DFT results

compound, space group, theory, result
RuCoGa2, P4/mmm, SCAN, density of states N(E) averaged over approximately EF ± 0.2 eV 0.478 states/eV per atom; average Fermi velocity 4.309 10⁵ m/s
Ba3Li, Fm-3m, PET-OMAD-S (machine-learned potential), bulk modulus B0 7 GPa